Cu7Ni (space group Fm-3m)
functional: PBEsol+DMFT at 600 K with a fixed double counting, paramagnetic
calculated paramagnetic-phase band gap from dynamical mean-field theory: 0.0 eV
effective mass enhancement from dynamical mean-field theory: 1.20
DMFT-calculated electronic heat capacity coefficient per f.u.: 7.1 mJ/(mol K²)
largest instantaneous local magnetic moment along one axis from DMFT: 0.95 μB
largest dynamically screened local magnetic moment along a single axis in the paramagnetic phase (DMFT): 0.10 μB

GdNbSiN4 (space group Pnma)
functional: r2SCAN
remark: the magnetic order is undecided
maximum local magnetic moment: 6.88 μB
Js: 0.00 T
energy gain of the FM state over the most stable alternative spin configuration: 0.0 meV per magnetic atom

Fe5LaP3 (space group Cmcm)
functional: r2SCAN
ΔHf: -0.60 eV/atom

Zr3GaN5 (space group P63/mmc)
functional: r2SCAN
theoretical density: 5.85 g/cm3
energy above the lowest-energy combination of other phases: 217 meV per atom
cohesive energy of the solid: 6.21 eV/atom

SnCs2I4Cl2 (space group C2/m)
functional: HSE06
calculated bandgap: 1.60 eV

Mn5Nb2Ti3 (space group R-3m)
functional: r2SCAN
ΔHf: -0.05 eV/atom

TaHf2C2N (space group P-3m1)
functional: r2SCAN
incompressibility: 283 GPa

AgIn2O6H4 (space group P-1)
functional: HSE06
calculated bandgap: 2.66 eV

PdGeAs2 (space group R-3)
functional: r2SCAN+rVV10
theoretical density: 7.29 g/cm3
energy above the lowest-energy combination of other phases: 114 meV per atom
cohesive energy of the solid: 3.81 eV/atom
electronic DOS g(EF): 0.61 per eV per atom

TiScFeO5 (space group P21/c)
functional: r2SCAN+U
maximum local magnetic moment: 3.84 μB
Js: 0.00 T
energy gain of the FM state over the most stable alternative spin configuration: -135.5 meV per magnetic atom

AlTc7 (space group P-6m2), non-spin-polarized
functional: r2SCAN
cell volume per atom: 14.2 Å3/atom

NiCdCa5Se7 (space group R3m)
functional: HSE06
calculated direct band gap: 2.22 eV

RhMn2Ti (space group P4mm)
functional: r2SCAN
theoretical density: 7.35 g/cm3
energy above the lowest-energy combination of other phases: 41 meV per atom
cohesive energy of the solid: 4.56 eV/atom
electronic DOS g(EF): 0.67 per eV per atom

BaS3O9 (space group Imm2)
functional: HSE06
cell volume per atom: 20.3 Å3/atom

NbO(SeO3)F (space group Pca21)
functional: r2SCAN+rVV10
cell volume per atom: 13.9 Å3/atom

Sc3InSe6 (space group I41/amd)
functional: r2SCAN+rVV10
ΔHf: -1.63 eV/atom

CdTiRbAs2 (space group Pmmn)
functional: r2SCAN
calculated bandgap: 0.11 eV

SrRbBr3 (space group Pnma)
functional: r2SCAN
ΔHf: -2.26 eV/atom

NbSe (space group Pmc21)
functional: r2SCAN+rVV10
ΔHf: -0.88 eV/atom

CoFe3Nd2Si4 (space group C222), (010) surface
functional: r2SCAN
surface energy γ: 1.62 J m-2

CaSiO2 (space group P21)
functional: r2SCAN
ΔHf: -2.84 eV/atom

Li2Si2O5·10H2O (space group Aea2)
functional: HSE06
calculated bandgap: 7.07 eV

Mn3Cu2Se4 (space group P-43m), (100) surface
functional: r2SCAN
ionization potential: 5.28 eV

Zn3Be3P4 (space group Pm)
functional: HSE06
calculated direct band gap: 1.95 eV